Calculated properties

TaN on Ge(110) by r²SCAN with HSE06 band edges (remark: this method failed its lab check) → electron barrier 0.74 eV, hole barrier -0.09 eV [expt.: TaN on Ge: Schottky barrier for electrons 0.22 eV (n-type, sputtered nitride with 54.2% N)]
HfC(100) on a Mg3Sb2(0001) substrate by r²SCAN+rVV10 with HSE06 band edges (remark: this method failed a lab check: a barrier's change between two metals on one substrate) → electron barrier -0.24 eV, hole barrier 0.76 eV
CoSi2(111) on a PdF4(110) substrate by r²SCAN+rVV10 with HSE06 band edges (remark: this method failed a lab check: a barrier's change between two metals on one substrate) → electron barrier 0.85 eV, hole barrier 2.11 eV
TiAl/CdSe(000-1) by r²SCAN with HSE06 band edges (remark: this method failed a lab check: a barrier's change between two contacts on one III–V crystal; this method failed a lab check: a barrier's change between two nitrides or other such compounds on Si or Ge) → electron barrier 0.21 eV, hole barrier 1.20 eV
YSe on ZnSe(001) by r²SCAN with HSE06 band edges (remark: this method failed its lab check) → electron barrier 0.60 eV, hole barrier 1.69 eV
Sn on Ga2AsSb(001) by r²SCAN with HSE06 band edges (remark: this method failed a lab check: a barrier's change between two contacts on one III–V crystal; this method failed a lab check: a barrier's change between two nitrides or other such compounds on Si or Ge) → electron barrier 0.12 eV, hole barrier 0.29 eV
interface between a-Be0.7Ga0.3O1.15 and GaN by r²SCAN with hybrid band edges (remark: a learned potential made the glass; this method failed a lab check: barrier for electrons) → electron barrier 1.717 eV
TiO2(101) (anatase type)–Au(001) interface by r²SCAN+rVV10 with HSE06 band edges → electron barrier 0.41 eV [expt.: Au on TiO2: Schottky barrier for electrons 1 eV (film, approximate, air pressure lowered to 40 mbar, current-voltage)]
CoP/β-Ga2O3(100) by r²SCAN with HSE06 band edges (remark: this method failed its lab check) → electron barrier 0.43 eV, hole barrier 3.76 eV
V/AlGaN2(0001) by r²SCAN with HSE06 band edges (remark: this method failed its lab check) → electron barrier 0.47 eV, hole barrier 3.72 eV
CoSi2/BeTe(110) by r²SCAN with HSE06 band edges (remark: this method failed a lab check: a barrier's change between two contacts on one III–V crystal; this method failed a lab check: a barrier's change between two nitrides or other such compounds on Si or Ge) → electron barrier 1.74 eV, hole barrier 0.67 eV
interface between a-Ta0.7La0.3O2.2 and GaN by r²SCAN with hybrid band edges (remark: a learned potential made the glass; this method failed a lab check: barrier for electrons) → electron barrier 1.595 eV
Hf5Ga3/H-terminated diamond(111) by r²SCAN with HSE06 band edges (remark: this method failed its lab check) → electron barrier 4.79 eV, hole barrier 0.50 eV
V3Si/Ge(110) by r²SCAN with HSE06 band edges → electron barrier 0.56 eV, hole barrier 0.09 eV
Sc5Si3/Si(110) by r²SCAN with HSE06 band edges (remark: this method failed its lab check) → electron barrier 0.21 eV, hole barrier 0.91 eV
rock salt-structured CaO(001)–TiN(001) interface by r²SCAN+rVV10 with HSE06 band edges → electron barrier 1.90 eV